Simulation summary

[r2SCAN+U] jarosite-type KFe₃(SeO₄)₂(OH)₆: hull distance = 0.0 meV/atom, ρ = 3.54 g cm⁻³